Simulation summary

- Ba2La2O5 [C2/m]: DFT-PBEsol avg. NN distance at the La site (6 neighbors) 2.433 Å
- Ta₂AlLaO₈ [P2/m]: DFT (r2SCAN) avg. NN distance at the La site (6 neighbors) 2.377 Å